r²SCAN predicts that F_O in amorphous In-Ga-Zn-O (In:Ga:Zn = 1:3:2) (at an O site with original bond lengths of 1.86 and 1.89 Å (Ga–O) and 2.19 Å (In–O), E<sub>F</sub> at the CBM, relative to ½F<sub>2</sub> and ½O<sub>2</sub>) (remark: a learned potential made the glass; not checked against measurements; one site in one model; in a larger cell the conduction band may take its electrons; includes a lasting rearrangement of the glass) has a charged-state formation energy (q = -1) of 0.61 eV.
optB88-vdW//rev-vdW-DF2 predicts that Ta(HCl)NCl adsorbed on the N-terminated (10-11) surface of ε-TaN (remark: the same calculation in rev-vdW-DF2 missed its lab check; some starts fell apart, so it may be short-lived) has a ΔE<sub>f</sub> [Ta(s), HCl(g), NH<sub>3</sub>(g), H<sub>2</sub>(g) reference] of -3.56 eV.